| crystal | space group | case | theory | remark | result |
|---|---|---|---|---|---|
| zinc-blende SiGe | F-43m | vacancy of Si, an ordered alloy, charge -1, spin 3/2, about Td symmetry, nucleus: Ge with 3 Si at 2.42 Å, with the most spin, mean of 4 alike | PBEsol on HSE06 geometries | the isotropic part lacks core polarization | isotropic ⁷³Ge hyperfine constant -58.7 MHz; ⁷³Ge dipolar hyperfine constant T (A∥ = a_iso + 2T) -3.63 MHz |
| amorphous InGaZnO4 (cooled at 3 K/ps) | - | Ga atom (bonded to 4 O; to 5 O without the defect; 3.78 Å from the defect) at interstitial H (charge -1; as a hydroxyl; nearest metals Ga at 2.4 Å, Zn at 2.5 Å, Ga at 2.5 Å, Zn at 2.7 Å and Zn at 2.8 Å) | HSE06 on r2SCAN geometries | such values missed their lab check; a learned potential made the glass; it may ionize in a larger cell; metals trap two of the electrons, and in HSE06 such forms are almost never as stable as charge +1; includes a lasting rearrangement of the glass | C_Q (e²qQ/h) of ⁷¹Ga -14.0 MHz |
| polar orthorhombic (Pca21) ZrO2 with Ta on 12.5% of the cation sites and compensating vacancies on 3.12% of the cation sites | - | stress-free, one quasi-random Zr27Ta4O64 cell, single domain, axis 1 the long one and 3 along the polarization as counted from fluorite | r2SCAN+rVV10 | not checked against measurements | second-order elastic constant C44 79 GPa; second-order elastic constant C55 84 GPa; second-order elastic constant C66 119 GPa |
| amorphous In-Ga-Zn oxide (In:Ga:Zn = 3:1:2) | - | In atom (bonded to 5 O; 2.85 Å from the defect) at interstitial H (charge +1; as a hydroxyl; nearest metals Zn at 2.3 Å, Zn at 2.3 Å, Zn at 2.5 Å, In at 2.6 Å and In at 2.7 Å) | HSE06 on r2SCAN geometries | such values missed their lab check, which had only other elements; a learned potential made the glass | C_Q (e²qQ/h) of ¹¹⁵In -160 MHz |